compound & space group & functional & result \\
\hline
LaIrIn$_5$ & P4/mmm, #123 & r2SCAN & nearest-neighbour Ir–In distance 2.78 angstrom; shortest In–In bond length 2.93 angstrom; nearest-neighbour La–In distance 3.32 angstrom \\
NiSn$_2$ & Cmce, #64 & r2SCAN & shortest Ni–Ni bond length 2.68 angstrom; nearest-neighbour Ni–Sn distance 2.70 angstrom \\
CeAg3Cl8 & R-3m & r²SCAN+rVV10 & nearest-neighbour Ag–Cl distance 2.54 angstrom; nearest-neighbour Ce–Cl distance 2.65 angstrom \\
CsOsTeO$_6$ & Imma, #74 & r2SCAN & nearest-neighbour Os–O distance 1.89 angstrom; nearest-neighbour Te–O distance 1.92 angstrom; nearest-neighbour Cs–O distance 3.11 angstrom \\
Sc$_3$Ru$_2$RhAl$_3$ & P$\bar{6}$2m, #189 & r2SCAN & nearest-neighbour Rh–Al distance 2.55 angstrom; nearest-neighbour Ru–Al distance 2.58 angstrom; nearest-neighbour Sc–Rh distance 2.78 angstrom \\
NbV2Ir3 & P4/mmm & r2SCAN & nearest-neighbour V–Ir distance 2.61 angstrom; shortest Nb–Nb bond length 2.80 angstrom \\
Zr$_3$InCN & P$\bar{3}$m1, #164 & r2SCAN & nearest-neighbour Zr–C distance 2.25 angstrom; nearest-neighbour Zr–N distance 2.28 angstrom; nearest-neighbour Zr–In distance 3.13 angstrom \\
LaAmS$_3$ & Pnma, #62 & r2SCAN & nearest-neighbour Am–S distance 2.81 angstrom; nearest-neighbour La–S distance 2.88 angstrom \\
Nb$_4$MoSb$_4$ & I4/m, #87 & r2SCAN & nearest-neighbour Nb–Sb distance 2.79 angstrom; nearest-neighbour Nb–Mo distance 2.90 angstrom \\
Cs2PaCl6 & Fm-3m & r²SCAN+rVV10 & nearest-neighbour Pa–Cl distance 2.64 angstrom; nearest-neighbour Cs–Cl distance 3.73 angstrom \\
Tl$_2$Zn$_3$RhF$_{12}$ & C2/m, #12 & r2SCAN & nearest-neighbour Rh–F distance 1.90 angstrom; nearest-neighbour Zn–F distance 1.96 angstrom; nearest-neighbour Tl–F distance 2.70 angstrom \\
Y$_6$PuO$_{12}$ & R$\bar{3}$, #148 & r²SCAN+U & nearest-neighbour Pu–O distance 2.07 angstrom; nearest-neighbour Y–O distance 2.21 angstrom \\